DFT results

Q: What does r2SCAN meta-GGA give for ScZrFe$_{10}$ (Pmmm, #47)?
A: The net magnetization is 1.91 μB/atom.

Task: estimate the r²SCAN+rVV10 result for BaMnP$_2$Se$_8$ (P$\bar{3}$, #147).
Answer: net magnetization 0.25 μB/atom

Task: estimate the r2SCAN meta-GGA result for Ti$_2$PtZn (I4/mmm, #139).
Answer: net magnetization 0.00 μB/atom

Q: What does r2SCAN meta-GGA give for Sc$_4$CoIr$_2$Zn (R$\bar{3}$m, #166)?
A: The net magnetization is 0.00 μB/atom.